| Compound | Symmetry | Case | Method | Remark | Result |
|---|---|---|---|---|---|
| AgYTe2 | C2/m | - | PBEsol | doubtful: it relaxed to a cell whose proportions differ from the given one's by over 8% | lowest q = 0 optical phonon frequency ν_opt (minus sign if imaginary) 61.16 cm⁻¹; mean electronic dielectric constant ε∞ 16.00; orientationally averaged refractive index in the long-wavelength limit 4.000 |
| ordered In0.25Ga0.5Al0.25As | Amm2 | uniaxial [100] strain of -3% | PET-OMat-S (machine-learned potential) | - | lowest q = 0 optical phonon frequency ν_opt (minus sign if imaginary) 35.65 cm⁻¹ |
| tetragonal InAgS2 | - | shear strain of +4.5% between the [100] and [001] directions | PBEsol | - | lowest q = 0 optical phonon frequency ν_opt (minus sign if imaginary) 33.56 cm⁻¹ |
| Zn2Pt2IrNiTa2 | C222 | biaxial ε∥ = +0.8%, (001) plane | r2SCAN | - | lowest q = 0 optical phonon frequency ν_opt (minus sign if imaginary) 66.31 cm⁻¹ |
| Zr6CuAg | Pm-3 | - | EAM (force field) | - | lowest q = 0 optical phonon frequency ν_opt (minus sign if imaginary) 14.96 cm⁻¹ |
| CdAgPO4 | I-4 | with the lattice vectors of NaCdPO4 | PBEsol | - | lowest q = 0 optical phonon frequency ν_opt (minus sign if imaginary) 53.49 cm⁻¹; mean electronic dielectric constant ε∞ 3.273; orientationally averaged refractive index in the long-wavelength limit 1.809; ne − no -0.027 |
| Sc2S | P4/nmm | (100) biaxial strain, ε∥ = +1.5%, ε⊥ = 0 | r2SCAN | - | lowest q = 0 optical phonon frequency ν_opt (minus sign if imaginary) 110.4 cm⁻¹ |
| cubic perovskite FeSrO3 | - | biaxial ε∥ = +3%, (110) plane | r2SCAN | - | lowest q = 0 optical phonon frequency ν_opt (minus sign if imaginary) 120.5 cm⁻¹ |
| RhIr2V | P4/mmm | biaxial ε∥ = -2%, (110) plane | PBEsol | - | lowest q = 0 optical phonon frequency ν_opt (minus sign if imaginary) 116.7 cm⁻¹ |
| CsScCdF6 | P312 | - | r2SCAN | - | lowest q = 0 optical phonon frequency ν_opt (minus sign if imaginary) 58.85 cm⁻¹ |
| Ca3GeF2 | Cmcm | - | HSE06 | - | lowest q = 0 optical phonon frequency ν_opt (minus sign if imaginary) 62.88 cm⁻¹ |
| NiV5 | Cmmm | at 3 gigapascals | PET-OMat-S (machine-learned potential) | - | lowest q = 0 optical phonon frequency ν_opt (minus sign if imaginary) 146.7 cm⁻¹ |